Calculated properties

formula  symmetry  system  theory  remark  result
Sr2PdAg  P4/mmm  -  r²SCAN  -  volume 28 Å³ per atom
Ti3Te4  R-3  -  PBEsol  -  elastic constant C44 9.85 GPa; Poisson's ratio (Hill average) 0.365; longitudinal speed of sound in a polycrystal 2.814 km/s; transverse speed of sound in a polycrystal 1.297 km/s; elastic Debye temperature 145.0 K
C6H22Br4N2Sn  P-1  pressurized to 1 GPa  rVV10  -  mean electron effective mass 1.01 electron masses
CeAg3As2  P-3m1  fixed CeAg3Sb2 cell  PBEsol  -  density of states within about 0.2 eV of the Fermi level 1.561 states/eV per atom; spin polarisation near the Fermi level 92.07 %; largest spin moment on one atom 0.886 μB
MnSbS2Br  C2/m  -  WC  -  calculated band gap 0.6 eV
Hf2TeOH2Br2  Pm  -  HSE06+D3  -  calculated band gap 1.9 eV
SnC  P-4m2  -  r²SCAN  -  density 6.074 g/cm³; mean distance to the nearest neighbour 2.030 Å; lattice constant a 2.929 Å; lattice constant c 16.66 Å; mean distance from the Sn site to its 2 nearest neighbours 2.248 Å
WFe2Ni5  I4/mmm  -  PBEsol  -  volume 11 Å³ per atom
HfCr4Al3  P4/mmm  -  rVV10  -  elastic constant C13 92.07 GPa; elastic constant C33 201.8 GPa; elastic constant C44 110.6 GPa; largest spin moment on one atom 2.465 μB; magnetocrystalline anisotropy (positive for an easy axis) 0.227 meV/atom; magnetocrystalline anisotropy per volume (positive for an easy axis) 2.443 MJ/m³
Ta5Ru  Cmmm  -  r²SCAN  -  calculated band gap 0.0 eV
ZrMnPt2  Pmmm  biaxially strained by -0.5% in the (001) plane  PBEsol  not the ground state  volume 15 Å³ per atom
AuAgCl5  C2/m  -  r²SCAN  doubtful: the cells may differ in a second way, such as a distortion that only some of them made, so their differences needn't come from the stated change  volume 28 Å³ per atom